| Compound | Case | Method | Remark | Zero-point energy of the transition state minus that of the reactant state, with hydrogen [eV] | ZPE correction to the forward barrier (D) [eV] | Change in reverse barrier height due to zero-point energy, H case [eV] | ΔE_ZPE,rev (D) [eV] | Reaction ZPE change, products minus reactants, with ¹H [eV] | Reaction-energy shift from zero-point motion for ²H [eV] |
|---|---|---|---|---|---|---|---|---|---|
| Si dangling bond (three O back bonds) near the SiO2/Si(001) interface (model 3) | 3.6 Å into the amorphous SiO2 from interface 2, total charge 0, reaction: Si• + HCl → Si-Cl + H | r2SCAN | one path at one site in one model; the released atom ends up bonded, not free; only H's modes are counted, with one too many at the saddle; not checked against measurements | 0.057 | 0.040 | -0.052 | -0.037 | 0.109 | 0.077 |
| Ga2Al≡N• dangling-bond center near the Al2O3/Al0.25Ga0.75N(0001) interface | 1.1 Å into the Al0.25Ga0.75N from interface 2, the N face, (000-1), of Al0.25Ga0.75N against Al2O3, total charge 0, reaction: N• + H2 → N-H + H | r2SCAN | one path at one site in one model; the start was held apart, and is no minimum; a doubtful saddle; no saddle lies above both ends; only H's modes are counted; not checked against measurements | 0.000 | 0.000 | -0.017 | -0.012 | 0.017 | 0.012 |
| an N vacancy near the interface of Si3N4 on the polar faces of Al0.25Ga0.75N | 1.4 Å into the amorphous Si3N4 from interface 2, the N face, (000-1), of Al0.25Ga0.75N against Si3N4, total charge +2, reaction: H in the N vacancy → the vacancy + H on a nearby anion | r2SCAN | one path at one site in one model; only H's modes are counted; not checked against measurements | -0.115 | -0.081 | -0.188 | -0.133 | 0.073 | 0.051 |
| two-Si-backed N dangling-bond trap near Si3N4 on polar-face GaN | 2.7 Å into the amorphous Si3N4 from interface 1, the Ga face, (0001), of GaN against Si3N4, total charge +1, reaction: N-H + H on an anion → bare N + H2 | r2SCAN | one path at one site in one model; a route with other bond changes is lower; the end was held apart, and is no minimum; the H2 is bound to the site; a doubtful saddle; no saddle lies above both ends; more than one step, with one saddle converged; the path dips below its start; only H's modes are counted; not checked against measurements | -0.244 | -0.173 | 0.000 | 0.000 | -0.244 | -0.173 |
| O vacancy near the interfaces of Hf0.5Zr0.5O2 over SiO2 on Si(001) | 0.1 Å into the amorphous Hf0.5Zr0.5O2 from interface 2, the first interface of SiO2 with Hf0.5Zr0.5O2, total charge 0, reaction: the O vacancy + H2 → 2 H on its cations | r2SCAN | one path at one site in one model; only H's modes are counted; not checked against measurements | -0.061 | -0.043 | -0.057 | -0.040 | -0.004 | -0.003 |
| N3≡Ga• dangling bond near the SiO2/GaN polar-face interfaces | 0.7 Å into the GaN from interface 1, the Ga face, (0001), of GaN against SiO2, total charge 0, reaction: Ga-H + HF → Ga-F + H2 | r2SCAN | one path at one site in one model; the H2 is bound to the site; an end point may not be fully relaxed; more than one step, with one saddle converged; the path dips below its end; only H's modes are counted, with one too many at the saddle; not checked against measurements | -0.021 | -0.015 | 0.057 | 0.040 | -0.078 | -0.055 |
| C₃≡Si• defect near the nitrided SiO2/4H-SiC interface on the (0001) and (000-1) faces | 0.7 Å into the 4H-SiC from interface 1, the Si face, (0001), of 4H-SiC against nitrided SiO2, total charge 0, reaction: Si-H + H′2 → Si-H′ + HH′ | r2SCAN | one path at one site in one model; only H's modes are counted; the same calculation in HSE06 missed its lab check | -0.030 | -0.021 | -0.029 | -0.020 | -0.001 | -0.001 |
| S vacancy near the interface of amorphous HfO2 on monolayer MoS2 | 1.5 Å into the monolayer MoS2 from interface 1, total charge 0, reaction: the S vacancy + H2 → 2 H on its cations | r2SCAN+rVV10 | one path at one site in one model; a lower spin state wasn't relaxed; only H's modes are counted; not checked against measurements | 0.007 | 0.005 | -0.019 | -0.013 | 0.026 | 0.018 |
| ordinary oxygen site in the vicinity of the interface of amorphous SiO2 on amorphous InGaZnO4, model #2 | 0.5 Å into the amorphous SiO2 from interface 2, total charge +1, reaction: O-H → H on another O, sought towards the channel's middle | r2SCAN | one path at one site in one model; the start is hardly a minimum; only H's modes are counted, with one too many at the saddle; not checked against measurements | -0.032 | -0.023 | -0.051 | -0.036 | 0.019 | 0.013 |
| an O vacancy near the interface of amorphous Al2O3 on amorphous In3GaZn2O8 | 2.1 Å into the amorphous Al2O3 from interface 2, total charge +2, reaction: H in the O vacancy + H on a nearby anion → the vacancy + H2 | r2SCAN | one path at one site in one model; the reactants have a lower arrangement; only H's modes are counted; not checked against measurements | -0.080 | -0.056 | 0.044 | 0.031 | -0.123 | -0.087 |
| regular Al-O bond near the interface of Al2O3 on Ga-terminated GaAs(001) | 1.2 Å into the amorphous Al2O3 from interface 1, the upper cation-terminated (001) face of GaAs against Al2O3, total charge 0, reaction: Al-O + H2O → Al-OH + H-O | r2SCAN | one path at one site in one model; only H's modes are counted; not checked against measurements | -0.148 | -0.105 | -0.135 | -0.095 | -0.013 | -0.009 |
| unsaturated Ga bond with As_2O back-bonds near the interface of Al2O3 on cation-terminated In0.5Ga0.5As(001) | 0.5 Å into the In0.5Ga0.5As from interface 1, the upper cation-terminated (001) face of In0.5Ga0.5As against Al2O3, total charge +1, reaction: Ga-H + H on an anion → bare Ga + H2 | r2SCAN | one path at one site in one model; only H's modes are counted, with one too many at the saddle; not checked against measurements | -0.096 | -0.068 | 0.067 | 0.047 | -0.163 | -0.115 |
| an O vacancy near the interface of amorphous ZrO2 on amorphous SiO2 | 5.4 Å into the amorphous SiO2 from interface 1, total charge 0, reaction: Si-Si + H2 → Si-H + H-Si | r2SCAN | one path at one site in one model; may include a change elsewhere in the stack; only H's modes are counted; not checked against measurements | -0.026 | -0.018 | -0.131 | -0.093 | 0.106 | 0.075 |
| Si dangling bond, Si_3 backbonds, near the SiO2/Si0.75Ge0.25(001) interface with Si0.75Ge0.25 pseudomorphic to Si | 0.8 Å into the Si0.75Ge0.25 from interface 2, total charge 0, reaction: Si• + H2O → Si-OH + H | r2SCAN | one path at one site in one model; the bonds that change differ from those named; the released atom ends up bonded, not free; the reactants have a lower arrangement; only H's modes are counted; not checked against measurements | -0.205 | -0.145 | -0.074 | -0.052 | -0.132 | -0.093 |
| threefold-coordinated Si atom bonded to two Si and one O, close to the interface of HfO2/SiO2 on Si(001) | 0.5 Å into the Si from interface 4, the lower (001) face of Si against SiO2, total charge +1, reaction: Si-H → bare Si + H in a nearby bond | r2SCAN | one path at one site in one model; only H's modes are counted; the same calculation in HSE06 missed its lab check | -0.065 | -0.046 | -0.047 | -0.034 | -0.018 | -0.013 |
| trivalent Si (one dangling bond, neighbors Ge, O and Si) near the interface between SiO2 and (001)-oriented Si0.5Ge0.5 epitaxially strained to Si | 0.7 Å into the Si0.5Ge0.5 from interface 2, total charge +1, reaction: among the atoms of Si-H + H in a bond of the channel, a step that breaks Si-H and Si-H and forms Si-Si and H-H | r2SCAN | one path at one site in one model; a more direct path may be much lower; only H's modes are counted; the same calculation in HSE06 missed its lab check | -0.142 | -0.101 | -0.126 | -0.089 | -0.017 | -0.012 |